Simulation summary

Ge2Sb2Se3S2 [Cm, No. 8] | r2SCAN+rVV10 (remark: doubtful: it includes the strain energy of another functional's geometry) | ΔH_mix relative to Ge2Sb2Se5 (Cm) and Ge2Sb2S5 (Cm) 6.033 meV atom⁻¹